Computed values

Crystal	Space group	Case	Method	Remark	Result
HfTi<sub>2</sub>N<sub>3</sub>	Immm, no. 71	-	PBEsol	-	electronic density of states near the Fermi level (within about 0.2 eV) 0.393 states/eV per atom
GaAl<sub>3</sub>N<sub>4</sub>	P3m1, no. 156	Si<sub>Ga</sub> defect, 1 out of 4	PBEsol	-	unit-cell parameter a 3.128 Å; unit cell dimension c 10.07 Å; doped-site bond distance d<sub>avg</sub>, averaged over the 4 nearest neighbours 1.773 Å; relative change in volume per atom -0.255 %
Sc<sub>3</sub>InAlN<sub>5</sub>	R3m, no. 160	Hg<sub>Al</sub> defect, 1 out of 4	LDA	doubtful	net spin magnetisation per cell 0.354 μB; maximum local spin moment 0.048 μB
monoclinic AlNbO<sub>4</sub>	-	(100) slab, 5.8-Å-thick slab	PBEsol	-	surface energy 0.7 J m⁻²
beta1-NiZn	P4/mmm	(110) surface, 9.4 Å film	r2SCAN+rVV10	-	electron work function 4.6 eV
GaAlAs2	R3m	neutral As-on-Ga antisite (site 2 of 2), 32-atom cell	LDA	-	net spin magnetisation per cell 0.000 μB; maximum local spin moment 0.000 μB
Sb<sub>4</sub>SSe<sub>3</sub>Te<sub>2</sub>	Cm, no. 8	two-dimensional structure, 1-layer-thick film	SevenNet-0+D3(BJ) (machine-learned potential)	-	cleavage energy 0.4 J m⁻²
Na<sub>3</sub>BiO<sub>4</sub>	I-42m, no. 121	(100) slab, 10.5-Å-thick slab	r2SCAN	-	surface energy 0.8 J m⁻²